First-principles data

O interstitial in an W(110)/amorphous HfO2/W(110) stack, 2.2 Å from the electrode's outer plane at interface 2, 8.8×10¹³ per cm² by LAK (remark: one site in one model; includes another atom's leaving its site; includes a wider rearrangement of the stack; another form of the defect shifts it differently; only its sign was checked against measurements) -> electron barrier shift (positive for an increase in effective work function) 0.13 eV
O vacancy in a stack of orthorhombic Hf0.5Zr0.5O2 between TiN(111) electrodes, 1.1 Å from the electrode's outer plane at interface 1, at a site bonded to 3 Ti + 1 Zr, 6.3×10¹³ per cm² by DFT (PBEsol) (remark: one site in one model; the oxide holds a little charge at the Fermi level; only its sign was checked against measurements) -> electron barrier shift (positive for an increase in effective work function) -0.02 eV
interstitial C in a stack of amorphous HfO2 between Ru(0001) electrodes, 1.0 Å from the electrode's outer plane at interface 1, 10.5×10¹³ per cm² by DFT (r2SCAN) (remark: one site in one model; only its sign was checked against measurements) -> electron barrier shift (positive for an increase in effective work function) 0.10 eV
TaN(001)/a-HfO2/TaN(001) stack with an interstitial O, 3.3 Å inside the electrode from interface 1, 8.0×10¹³ per cm² by DFT (r2SCAN) (remark: one site in one model; includes a wider rearrangement of the stack; only its sign was checked against measurements) -> electron barrier shift (positive for an increase in effective work function) 0.05 eV
O on N's site in a stack of monoclinic ZrO2(010) between TiN(001) electrodes with 5.5 more O per nm², in the electrode's outer plane at interface 1, at a site bonded to 5 Ti, 9.2×10¹³ per cm² by LAK (remark: one site in one model; only its sign was checked against measurements) -> electron barrier shift (positive for an increase in effective work function) -0.01 eV
N vacancy in a TiN(001)-electrode stack of amorphous Al2O3 holding 5.2 more O per nm², 4.3 Å inside the electrode from interface 1, at a site bonded to 6 Ti, 8.6×10¹³ per cm² by DFT (PBEsol) (remark: one site in one model; only its sign was checked against measurements) -> electron barrier shift (positive for an increase in effective work function) -0.02 eV
Al on Mo's site in a stack of monoclinic HfO2(010) between Mo(110) electrodes, in the electrode's outer plane at interface 1, at a site bonded to 10 Mo + 1 O, 9.4×10¹³ per cm² by hybrid DFT (HSE06) (remark: one site in one model; only its sign was checked against measurements) -> electron barrier shift (positive for an increase in effective work function) 0.02 eV
F at the position of one O atom in amorphous Al2O3 between W(110) electrodes, 1.9 Å from the electrode's outer plane at interface 1, at a site bonded to 1 Al + 3 W, 8.8×10¹³ per cm² by hybrid DFT (HSE06) (remark: one site in one model; only its sign was checked against measurements) -> electron barrier shift (positive for an increase in effective work function) -0.13 eV